Simulation summary

1. gas-phase reaction ScCl2(NMe2) → ScCl2 + NMe2: PBE0-D3(BJ) (remark: not checked against measurements) bond dissociation enthalpy at 298 K 363.1 kJ/mol, reaction entropy at 298 K and 1 bar 181 J/(mol K)
2. alpha-As2Te3 in C2/m, Cl on Te's site, on the 4i site with 3 As neighbours at a mean 2.80 Å: r2SCAN+rVV10 (remark: this charge state isn't settled) distance from the Cl atom to its nearest neighbour, As (charge +1) 2.61 Å, displacement of the Cl atom from the lattice site (charge +1) 0.24 Å
3. a-HfO2 with a surface OH coverage of 6.7 per nm², reaction C5H13O2Si* + H* → C3H8 + C2H6O2Si* at a full inhibitor layer of trimethoxy(propyl)silane (bound by Si(nPr)(OMe)3 + H* → SiC5H13O2* + CH4O; 2.5 per nm²), 1.19 nm² supercell: transition-state theory on optB88-vdW//r2SCAN+rVV10 (remark: r2SCAN+rVV10 missed its lab check on layers' densities and losses; one patch of a glass that a learned potential made; with estimated vibrations) log10 of the rate constant of the forward reaction in s⁻¹ (250 °C) -5.9
4. gaseous Zn(nPr), name: propylzinc: ωB97M-V//ωB97X-D3(BJ) Zn 4s share of the orbital emptied by vertical ionization 48 %, C 2p share of the orbital emptied by vertical ionization 30 %, C 2s share of the orbital emptied by vertical ionization 5 %, share of the orbital emptied by vertical ionization that lies outside the free atoms' occupied shells 13 %, root-mean-square radius of the orbital emptied by vertical ionization 2.0 Å